Task: estimate the r²SCAN on HSE06 geometries result for a substitutional Mn impurity at the Ga site neighboring a substitutional S impurity at the N site in GaN (charge 0, spin 5/2, about Cs symmetry, nucleus: Ga with 4 N at 1.91 to 1.96 Å, 3.02 Å from the atom with the most spin, mean of 2 alike) (remark: the isotropic part lacks core polarization; in a test radical the isotropic part was over 25% off the all-electron value).
Answer: Fermi contact term for ⁶⁹Ga 7.66 MHz and dipolar hyperfine coupling T(⁶⁹Ga) (A∥ = A_iso + 2T) 0.59 MHz